{"formula": "GaAg6Au5", "case": "(001) thin film, film thickness ca. 12 Å, Miller indices {110} in the underlying tetragonal lattice, Li substitution at the outermost Ag positions", "xc": "BEEF-vdW", "theoretical band gap [eV]": 0.00}